Simulation summary

non-crystalline Al2O3 confined between the (001) faces of two TaN electrodes, mean line of the regular Ta atoms inside the electrode in a stack by LAK ΔSCF on r²SCAN geometries (remark: one small model of the interface; the stack has a lower, rebuilt form) -> difference of the Ta 4f binding energy from that of gaseous TaF5 (the solid's counted from the Fermi level, and the gas's from the vacuum level) -11.68 eV
Ta(110) + 3.3 O/nm² (adsorbed on the bare surface), reaction O(g) → O(surface), A = 0.92 nm² per surface cell by r²SCAN+rVV10 (remark: this method missed its lab check) -> mean reaction energy (from zero up to this coverage) -8.27 eV
monoclinic ZrO2 (space group P21/c, #14), substitutional La on the Zr site next to substitutional Ti on the Zr site, lowest-energy configuration for each charge state by HSE06 hybrid DFT (remark: the supercell may bias an open shell's anisotropy; not checked against measurements) -> lowest principal value of the elastic dipole (positive if it expands the crystal) (charge -2, Fermi level at the valence band top) 9.1 eV, middle principal value of the elastic dipole (positive if it expands the crystal) (charge -2, Fermi level at the valence band top) 13.2 eV, highest principal value of the elastic dipole (positive if it expands the crystal) (charge -2, Fermi level at the valence band top) 25.6 eV
non-crystalline In-Zn oxide of metal composition In:Zn = 1:5, O atom (neighbours Zn at 1.94 Å (which has 4 O), Zn at 2.02 Å (4 O), In at 2.11 Å (5 O), In at 2.31 Å (5 O); 2.4 Å from the defect) at an O vacancy (charge +2; the missing O was bonded to 2 In and 2 Zn; nearest metals Zn at 2.3 Å, Zn at 2.4 Å, In at 2.4 Å, In at 2.7 Å and Zn at 2.9 Å) by HSE06 ΔSCF on r²SCAN geometries (remark: not checked against measurements; a learned potential made the glass; without the cell's charged background, about 0.2 eV higher per unit of positive charge) -> core-level O 1s binding-energy shift (relative to its element's mean in the defect-free film) 0.52 eV
gas-phase dissociation Mg(EtCp)F → Mg(EtCp) + F by CCSD(T)//ωB97X-D3(BJ) (remark: not checked against measurements) -> bond dissociation energy at 0 K 6.13 eV
orthorhombic HfO2 (space group Pca21, #29), substitutional N on the O site next to an interstitial H atom, charge -1, spin 1/2, on the O site with 3 Hf at a mean 2.10 Å, about C1 symmetry, nucleus: Hf with 7 O at 2.06 to 2.26 Å, with the most spin by HSE06 hybrid DFT (remark: hardly checked against measurements for such a metal; this charge is never the stable one; the electron may be partly the host's own; the orbital term is left out, and may be large; the isotropic part lacks core polarization) -> isotropic ¹⁷⁷Hf hyperfine coupling a -4.68 MHz, axial ¹⁷⁷Hf hyperfine coupling b (A∥ = a + 2b) 9.27 MHz
Ca diffusion within the Σ5 symmetric tilt grain boundary with (310) boundary plane and [001] tilt axis in fcc Rh by r2SCAN meta-GGA (remark: this method missed its lab check) -> segregation energy from its most stable site in bulk Rh (negative if bound) -1.76 eV
layered hexagonal (held flat) AlN with Mg on 12.5% of the cation sites and Hf on 12.5% of the cation sites, with the dopants filling whole columns along c, stress-free, Al36Mg6Hf6N48 cell by HSE06 on r²SCAN+rVV10 geometries (remark: not checked against measurements) -> energy relative to the wurtzite phase 143.6 meV per formula unit
elementary step N2O(ad) → NO(ad) + N(ad) on acac-modified Ir(111) (ligand density 3.1 nm⁻²), 1.61 nm² cell, acac: acetylacetonate by rev-vdW-DF2 (remark: this method missed its lab check on clean surfaces' barriers; the layer has a lower arrangement that the search missed; the barrier may be far too high, as the path may not begin at the reactant's lowest pose; the search may have missed a lower arrangement of the layer; the clean surface's cell may differ in width) -> energy of the transition state less that on the clean surface, both relative to the gas 0.34 eV
tetragonal SrTiO3 (space group I4/mcm), vanadium (V, which isn't a vacancy) on Ti's site, charge -1, spin 1, about C1 symmetry, nucleus: Ti with 6 O at 1.85 to 2.04 Å, 3.87 Å from the atom with the most spin by DD-PBE0 on HSE06 geometries (remark: hardly checked against measurements for such a metal; some of the distortion may be the host's own) -> isotropic ⁴⁷Ti hyperfine coupling a 1.40 MHz, axial ⁴⁷Ti hyperfine coupling b (A∥ = a + 2b) -0.15 MHz
β-Si3N4(0001) with a mixed termination of 6.0 NH and 6.0 Cl per nm², etch step (*N)2(*NH)SiCl + HF(g) + H2O(g) → (*N)2SiClF + *NH2 + H2O(g) (HF breaking the Si-N back bond (to *NH), with H2O as the proton's relay), 1.50 nm² slab model by transition-state theory on HSE06-D3(BJ)//r²SCAN+rVV10 with a ωB97M-V cluster correction (remark: r2SCAN+rVV10 missed its lab check on barriers; a lower path may exist; the path runs on past a lower adduct) -> log10 of the rate constant of crossing the barrier in s⁻¹ (from the adsorbed state, 25 °C) -30.0, log10 of the rate constant of crossing the barrier in s⁻¹ (from the adsorbed state, 250 °C) -13.3, log10 of the rate constant of crossing the barrier in s⁻¹ (from the adsorbed state, 600 °C) -4.6
the aqueous cleavage of the Hf-N bond of Hf(NH2)3-NHHf(NH2)3 (a cluster model of a nitrogen-rich nitride of Hf) by H2O2 (keeping its O-O bond), 3 further explicit waters, etchant at 1 mol/L, a path on which the metal first binds the new group by LC-ωPBE-D3(BJ)/SMD//B3LYP-D4 (remark: this method missed its lab check; includes the metal's uptake of water; the metal may hold too few waters; forms with a further bridge, which can be much lower, were left out) -> Gibbs energy of the second transition state relative to the separated reactants (H transfer, 25 °C) -438.1 kJ/mol
initially bare Ag(100), after adsorbing 18.1 F per nm², 1.33 nm² cell by r²SCAN+rVV10 (remark: a rebuilt layer, which a real surface needn't reach) -> mean Bader charge before the modification (surface Ag bonded to 3 F of the added atoms) 0.01 e, mean Bader charge after the modification (surface Ag bonded to 3 F of the added atoms) 0.36 e, mean length of the intact back bonds to Ag before the modification (surface Ag bonded to 3 F of the added atoms) 2.877 Å, mean length of the intact back bonds to Ag after the modification (surface Ag bonded to 3 F of the added atoms) 2.870 Å
wurtzite GaN with 25% Sr and 25% Hf on the cation sublattice, stress-free, single Ga24Sr12Hf12N48 special quasirandom structure, collective polarization reversal through the hexagonal-BN-like intermediate by HSE06 on r²SCAN+rVV10 geometries (remark: not checked against measurements) -> switching barrier 195.5 meV per formula unit
aqueous oxidation of the Si-H bond of Si-H at a corner of a ten-atom cage cut from silicon and capped with H, as on a (111) face (a cluster model of silicon) by H2O2 with HCl, +3 explicit H2O, [preassociated etchant] = 1 M, one-step oxidation by r²SCAN-D4/SMD//B3LYP-D4 (remark: this method missed its lab check) -> Gibbs energy of the reactant complex relative to the separated reactants (25 °C) 35.0 kJ/mol, Gibbs energy of the transition state relative to the separated reactants (Si-O forms, H-O forms, Si-H breaks, O-O breaks and 2 H transfers, 25 °C) 81.0 kJ/mol, Gibbs energy of the product complex relative to the separated reactants (25 °C) -392.5 kJ/mol
3C-SiC (space group F-43m, #216), C self-interstitial, 3C polytype, charge +2, D2d symmetry, local vibrational mode: the highest of 2, mainly a stretch of C-C by r2SCAN meta-GGA -> share of the mode's kinetic energy (on the defect's C) 0.50, share of the mode's kinetic energy (on a C 1.26 Å from the defect's C) 0.50, angle of the motion from a ⟨100⟩ direction (for the defect's C) 1 degrees
interphase-boundary diffusion of Cr along coincidence-matched Cu(111)/β-Si3N4(0001), 9:1 lattice match, 0° rotation, strains of -0.3% and -0.3% in Si3N4 by RPBE (remark: the same calculation in r2SCAN missed its lab check; an idealized interface) -> activation energy including any defect formation (along [-101]) 1.53 eV, activation energy including any defect formation (along [1-21]) 1.53 eV, activation energy in the easiest direction minus the bulk's -0.11 eV, activation energy in the easiest direction minus the bulk's, plus the segregation energy -0.70 eV
atomic hydrogen incorporated interstitially just below the (0001)-oriented Ti surface, 1.9 hydrogen atoms per nm², in the most stable of the sites lying 2.15 to 4.3 Å under the surface by rev-vdW-DF2 (remark: magnetic, but relaxed without spin) -> absorption energy (H taken from gaseous ½ H2, negative if exothermic) -0.52 eV
reaction Ni(Me-amd)2* → Ni(Me-amd)* + Me-amd* on Al/Ni-terminated NiAl(110) precovered with 1.8 CH3CH(CH2)CH3 per nm², 1.64 nm² cell, Me-amd: N,N'-dimethylacetamidinate by RPBE//rev-vdW-DF2 (remark: it binds differently on the clean surface) -> energy of the transition state less that on the clean surface, both relative to the gas 0.44 eV
the gas-phase dissociative ionization e⁻ + InBr3(NHMe2) → InBr2(NHMe2) + Br⁺ + 2 e⁻ by CCSD(T)//ωB97X-D3(BJ) (remark: not checked against measurements) -> thermochemical threshold energy at 0 K 15.21 eV
HfSiO4 (space group I41/amd), F on O's site next to interstitial H, charge +1, spin 1/2, about C1 symmetry, nucleus: O with 1 Si at 1.64 Å and 2 Hf at 2.14 to 2.27 Å, 2.19 Å from the atom with the most spin by HSE06 hybrid DFT (remark: this charge is never the stable one) -> principal ¹⁷O hyperfine value (smallest in size) -17.0 MHz, principal ¹⁷O hyperfine value (middle in size) -17.1 MHz, principal ¹⁷O hyperfine value (largest in size) -40.1 MHz, core-polarization part of the isotropic ¹⁷O hyperfine coupling 5.75 MHz
Ge (space group Fd-3m), cleavage through a sheet of Si on Ge sites in the (100) plane, 1.55 Si per nm² or 1 per 4 primitive cells of the plane, neutral cell, cut between atomic planes 1.42 Å apart by r2SCAN meta-GGA -> rigid separation energy (at a rigid opening of 2.2 Å) 3.255 J/m², rigid separation energy (rigidly separated, far apart) 3.554 J/m²
Al(CH3)2 adsorbed on Al-terminated RuAl(100) precovered with 6.5 CH3 per nm², 1.07 nm² cell by rev-vdW-DF2 (remark: the layer rearranges into a higher form than its reference, and a lower one may exist; an adsorbed state may be short-lived) -> shortest bond from adsorbate Al to surface Ru 2.50 Å, shortest bond from adsorbate Al to surface Al 2.57 Å, shortest bond from adsorbate C to surface Al 2.24 Å, longest Al-C bond length within the adsorbate 2.09 Å, C-H bond length within the adsorbate 1.10 Å
w-AlN, interstitial Mg atom, charge state 0, defect concentration 1×10²⁰ cm⁻³, orientational average by HSE06 (partly with r²SCAN force constants) + T-matrix and Boltzmann transport (remark: the same calculation in r2SCAN missed its lab check) -> reduction of the lattice thermal conductivity at 300 K 64 %, added thermal resistivity at 300 K 5.2 m K/kW